Computed values

According to HSE06+SOC, n-type carriers in orthorhombic MoCr2Si6 (C222, No. 21) has a Seebeck coefficient (1e+18 cm⁻³ doping, 900 K) of -536 μV/K, a Seebeck coefficient (1e+19 cm⁻³ doping, 900 K) of -565 μV/K, a Seebeck coefficient (1e+20 cm⁻³ doping, 900 K) of -373 μV/K and a Seebeck coefficient (1e+21 cm⁻³ doping, 900 K) of -199 μV/K. At the HSE06+SOC level, p-type transport in orthorhombic KLiO (Cmce, No. 64) shows a Seebeck coefficient (1e+18 cm⁻³ doping, 900 K) of 894 μV/K, a Seebeck coefficient (1e+19 cm⁻³ doping, 900 K) of 695 μV/K, a Seebeck coefficient (1e+20 cm⁻³ doping, 900 K) of 497 μV/K and a Seebeck coefficient (1e+21 cm⁻³ doping, 900 K) of 298 μV/K. At the r²SCAN+SOC level, p-type transport in rhombohedral Ba2ZrTiS6 (R-3m, No. 166) (remark: The undoped crystal's own electrons and holes change the coefficient by 10 μV/K or more up to 10¹⁸ per cm³ at 300 K, up to 10¹⁹ at 600 K and up to 10²⁰ at 900 K, and the second set's often at heavier doping and lower temperature too. Those values, of which some even have their sign reversed, hang on the gap, and on giving electrons and holes the same relaxation time. r2SCAN usually makes a gap too narrow. HSE06 gives these bands a gap of 0.64 eV) shows a Seebeck coefficient (1e+19 cm⁻³ doping, 900 K) of -7 μV/K. At the HSE06+SOC level, n-type carriers in trigonal Ge2As2Te5 (P-3m1, No. 164) shows a Seebeck coefficient (1e+18 cm⁻³ doping, 900 K) of -61 μV/K. According to r²SCAN+SOC, holes in SrAl12O19 (P63/mmc) has a Seebeck coefficient (1e+18 cm⁻³ doping, 900 K) of 677 μV/K, a Seebeck coefficient (1e+19 cm⁻³ doping, 900 K) of 479 μV/K, a Seebeck coefficient (1e+20 cm⁻³ doping, 900 K) of 282 μV/K and a Seebeck coefficient (1e+21 cm⁻³ doping, 900 K) of 101 μV/K. At the r²SCAN+SOC level, p-type transport in hexagonal BeS (P6_3mc, No. 186) shows a Seebeck coefficient (1e+18 cm⁻³ doping, 900 K) of 732 μV/K, a Seebeck coefficient (1e+19 cm⁻³ doping, 900 K) of 534 μV/K, a Seebeck coefficient (1e+20 cm⁻³ doping, 900 K) of 339 μV/K and a Seebeck coefficient (1e+21 cm⁻³ doping, 900 K) of 158 μV/K. According to r²SCAN+SOC, p-type transport in rhombohedral Sb8Te9 (R-3m, No. 166) (remark: The undoped crystal's own electrons and holes change the coefficient by 10 μV/K or more up to 10¹⁹ per cm³ at 300 K, up to 10²⁰ at 600 K and up to 10²⁰ at 900 K, and the second set's often at heavier doping and lower temperature too. Those values, of which some even have their sign reversed, hang on the overlap, and on giving electrons and holes the same relaxation time. r2SCAN can close a real gap. HSE06 gives these bands no gap) has a Seebeck coefficient (1e+18 cm⁻³ doping, 900 K) of -7 μV/K and a Seebeck coefficient (1e+19 cm⁻³ doping, 900 K) of 1 μV/K. According to r²SCAN+SOC, holes in AgGa5Te8 (C2) (remark: The undoped crystal's own electrons and holes change the coefficient by 10 μV/K or more up to 10¹⁸ per cm³ at 300 K, up to 10¹⁹ at 600 K and up to 10²⁰ at 900 K, and the second set's often at heavier doping and lower temperature too. Those values, of which some even have their sign reversed, hang on the gap, and on giving electrons and holes the same relaxation time. r2SCAN usually makes a gap too narrow. HSE06 gives these bands a gap of 0.56 eV) has a Seebeck coefficient (1e+19 cm⁻³ doping, 900 K) of 4 μV/K.